Simulation summary

Ta₄RuC₂ (Cmcm, No. 63) by r²SCAN → interband contribution to ε2 at 0.5 eV 59, interband contribution to ε2 at 0.75 eV 49, interband contribution to ε2 at 1 eV 40, interband contribution to ε2 at 1.25 eV 31, interband contribution to ε2 at 1.5 eV 26, interband contribution to ε2 at 2 eV 22
C₂₂H₃₆N₄O₈ (P1̄, No. 2) by r2SCAN+rVV10 → E_hull 179 meV atom⁻¹, cohesive energy 4.54 eV atom⁻¹, calculated density 1.40 g/cm^3
Cs3Rb2PuO6 (C2/m) by r²SCAN → effective electron mass at 4° to the [101] direction 22 m0, effective mass of electrons along the crystallographic b axis 29 m0, effective electron mass at 4° to the [101̄] direction 34 m0
AcBO₃ (Pnma, No. 62) by r2SCAN shifted to the HSE06 gap → RI at 589 nm (along a) 1.78, refractive index nb at 589 nm 1.84, refractive index nc at 589 nm 1.84
La₃Rh₄Zn₇ (C2/m, No. 12) by r²SCAN → density of electronic states at εF 0.45 per eV per atom
AgScTe2 (P2/m) by r2SCAN+rVV10 → elastic stiffness constant C46 -1.4 GPa
Ti₃Cr₂Ge₃ (P6₃/mcm, No. 193) by r2SCAN + spin-orbit coupling → magnetocrystalline anisotropy K -0.23 MJ/m³, anisotropy energy E_ani -0.088 meV per magnetic atom
SrBiF6 (R-3m) by r2SCAN+rVV10 → average atomic basin volume of strontium from Bader analysis 17.2 Å^3, average atomic basin volume of bismuth from Bader analysis 14.9 Å^3, average atomic basin volume of fluorine from Bader analysis 14.2 Å^3
ZrTi₂S (Cmcm, No. 63) by r²SCAN → minimum Ti–S interatomic distance 2.50 Å, minimum Zr–S interatomic distance 2.71 Å
AgC2N2H4S (P-1) by r2SCAN+rVV10 → B/G ratio 2.91, P-wave velocity VP 3.51 km s⁻¹, S-wave velocity VS 1.70 km s⁻¹, Debye velocity 1.91 km s⁻¹, θD 252 K, theoretical minimum κL 0.76 W/mK
Rb4K2Fe2O5 (C2/m) by r2SCAN+U → conduction-band effective mass 0.56 m0
BaCa₂Ag₂ (P2₁/m, No. 11) by r²SCAN → Drude plasma frequency 2.87 eV, RMS Fermi velocity 3.96 ×10⁵ m/s, ρ0λ product 25.1 ×10⁻¹⁶ Ω m², lowest plasma frequency ωp 2.27 eV, ωp,max 3.49 eV, electrical resistivity times electron mean free path (ρ·λ) for transport along the best axis 17.3 ×10⁻¹⁶ Ω m²
Cs₂NaCrI₆ (P3̄m1, No. 164) by r2SCAN+U+rVV10 shifted to the HSE06 gap → calculated absorption onset relative to the band gap 0.33 eV, direct-transition absorption onset at α = 10 × 10⁴ cm⁻¹ 2.40 eV, coefficient of direct absorption for 589 nm light 0.017 per μm, ideal PCE at 0.5 μm absorber thickness (direct transitions only) 14.6 %
Ti4Ir5In (P4/mmm) by r²SCAN → L* 75, a* value -2, CIELAB b* (+ yellow, − blue) -4, CIE 1976 a,b chroma 5
La2Ag3Ga (Imm2) by r²SCAN → formation energy per atom -0.35 eV atom⁻¹
ZnCr₅Se₈ (F4̄3m, No. 216) by r2SCAN + spin-orbit coupling → spin magnetization 0.63 T
Zr₃Ti₂Bi₃ (P6₃/mcm, No. 193) by r²SCAN → mean atomic volume 22.1 Å³/atom
CaRhBi (Pnma, No. 62) by r²SCAN → average atomic basin volume of calcium from Bader analysis 14.1 Å^3, average atomic basin volume of rhodium from Bader analysis 25.8 Å^3, average atomic basin volume of bismuth from Bader analysis 29.4 Å^3
Sr3RhP2 (Pnma) by r2SCAN+rVV10 → calculated bandgap energy 0.00 eV
ScNi₃ (P6₃/mmc, No. 194) by r²SCAN → average Bader charge of Sc 1.53 e, average Bader charge of Ni -0.51 e
Cu₄O(SeO₃)₃ (P1̄, No. 2) by r²SCAN → elastic stiffness constant C24 3.6 GPa, elastic stiffness constant C25 4.3 GPa, elastic stiffness constant C26 -14.9 GPa, elastic stiffness constant C34 8.2 GPa, elastic stiffness constant C35 9.3 GPa, elastic stiffness constant C36 -3.4 GPa
Y₂RuPt₃Ga₄ (P4̄m2, No. 115) by r²SCAN → D(EF) with spin-orbit interaction 0.41 per eV per atom
Y₂ZnInAl (P2₁/m, No. 11) by r²SCAN (remark: metallic, and in good metals electrons carry most of the heat) → B/G ratio 1.89, P-wave velocity VP 4.56 km s⁻¹, S-wave velocity VS 2.54 km s⁻¹, Debye velocity 2.83 km s⁻¹, θD 294 K, theoretical minimum κL 0.65 W/mK
Sc₄CuAg₃ (P4/mmm, No. 123) by r²SCAN → electric field gradient Vzz at Cu 0.68 ×10²¹ V/m², Cu-site field-gradient asymmetry parameter 0.00, unsigned quadrupole coupling constant (QCC) of Cu 3.60 MHz, max. NQR freq. (Cu) 1.80 MHz
Ca₂HfTiN₄ (P2/m, No. 10) by r²SCAN → B0 186 GPa
Ti₈Mo₂Ir (C2/m, No. 12) by r²SCAN → bare conduction-electron plasma energy Ep 2.99 eV, minimum unscreened plasma energy over polarizations 2.77 eV, lowest plasmon frequency 10.69 eV, solar absorptivity of the opaque material 40 %, visible light transmittance of a 10 nm film 19 %, width of the hyperbolic frequency range 0.00 eV
ZrSeS (Pmn2₁, No. 31) by r2SCAN+rVV10 shifted to the HSE06 gap → long-wavelength refractive index 3.02, ε∞ 9.13, refractive index n (λ = 589 nm) 4.09, Δn(λ → ∞) 0.540, refractive-index anisotropy at 589 nm 1.435, direct-transition absorption onset at α = 1 × 10⁴ cm⁻¹ 1.98 eV
PtCuSb₄ (P2₁/c, No. 14) by r²SCAN → Re(ε) at 633 nm -1.0, imaginary relative permittivity (2nk) at 633 nm 31
MnCoB (Pmma, No. 51) by r²SCAN → logarithmic volume derivative of the magnetic moment 0.70, bulk modulus B 233 GPa
Ca4IrGa (C2/c) by r²SCAN → interband contribution to ε2 at 0.5 eV 60, interband contribution to ε2 at 0.75 eV 50, interband contribution to ε2 at 1 eV 35, interband contribution to ε2 at 1.25 eV 26, interband contribution to ε2 at 1.5 eV 20, interband contribution to ε2 at 2 eV 12
C₁₃H₁₂HgN₈ (P1̄, No. 2) by r2SCAN+rVV10 shifted to the HSE06 gap → index of refraction at 31° to the a-axis for a wavelength of 589 nm 1.69, n(589 nm) at 11° from the b axis 2.09, refractive index (589 nm, 20° from c) 2.50
Nb₂NiTe₂Se₄ (C2/m, No. 12) by HSE06 → calculated bandgap energy 0.00 eV